crystal & space group & case & method & result \\
\hline
OsN2 & Pnnm & - & r2SCAN meta-GGA & min. optical phonon freq. at Γ (imag. as negative) 170.8 cm^-1 \\
Sc2Se3 & Immm, #71 & +0.5% uniaxial strain along [010] & PET-OMat-S (machine-learned potential) & min. optical phonon freq. at Γ (imag. as negative) 57.51 cm^-1 \\
La2InGaO6 & R-3, #148 & - & DFT (PBEsol) & min. optical phonon freq. at Γ (imag. as negative) 36.58 cm^-1 \\
GaS & R-3m, #166 & +2.25% shear strain between [11-20] and [0001] & BEEF-vdW & min. optical phonon freq. at Γ (imag. as negative) 67.85 cm^-1 \\
Li3YSc2S3Te3 & P31m, #157 & +1.6% biaxial strain in the (10-10) plane, other dimensions held & r2SCAN meta-GGA & min. optical phonon freq. at Γ (imag. as negative) 70.39 cm^-1 \\
ZrAl2 & P6/mmm, #191 & - & AM05 & min. optical phonon freq. at Γ (imag. as negative) 142.4 cm^-1 \\
HgZn4Te5 & R3m, #160 & - & MACE-MPA-0 (machine-learned potential) & min. optical phonon freq. at Γ (imag. as negative) 22.83 cm^-1 \\
P & R-3m & - & rVV10 & min. optical phonon freq. at Γ (imag. as negative) 29.96 cm^-1 \\
HgZn3STe3 & P3m1 & +1.6% biaxial strain in the (10-10) plane & r2SCAN meta-GGA & min. optical phonon freq. at Γ (imag. as negative) 23.22 cm^-1 \\
ScO2 & C2/m, #12 & -1.5% uniaxial strain along [100] & HSE06 hybrid DFT & min. optical phonon freq. at Γ (imag. as negative) 199.5 cm^-1 \\
BaAu2Al3 & P6/mmm & - & PET-OMAD-S (machine-learned potential) & min. optical phonon freq. at Γ (imag. as negative) 72.21 cm^-1 \\
PbMgC2O6 & R-3, #148 & on the lattice of BaMgC2O6 & r2SCAN meta-GGA & min. optical phonon freq. at Γ (imag. as negative) 74.70 cm^-1 \\
Cu2ZnI4 & I-42m, #121 & - & PET-MAD-S 1.6 (machine-learned potential) & min. optical phonon freq. at Γ (imag. as negative) 52.72 cm^-1 \\
BaIn2Ga2 & I4/mmm, #139 & - & HSE06 hybrid DFT & min. optical phonon freq. at Γ (imag. as negative) 28.72 cm^-1 \\
Al4N3P & P-43m, #215 & - & r2SCAN meta-GGA & min. optical phonon freq. at Γ (imag. as negative) 254.8 cm^-1; lattice thermal conductivity (κxx + κyy + κzz)/3 at 300 K 70.29 W/(m K); average κL at 300 K (isotopically pure) 70.30 W/(m K) \\
Ca2CuN2 & C2/m, #12 & - & r2SCAN meta-GGA & min. optical phonon freq. at Γ (imag. as negative) 118.0 cm^-1 \\